PBE+D3(BJ) gives a neutral W vacancy defect (VW) in WS2 (space group P63/mmc) ((0001)-oriented, in-plane biaxial strain of -1.5%, supercell size 24 atoms) a maximum local spin moment of 0.000 μ_B.

PBE+D3(BJ) predicts that cubic AlAs(110) surface (10.1 Å thick film) has an ionisation energy of 5.29 eV. In experiments on AlAs (F-43m), the ionisation energy is 6 eV.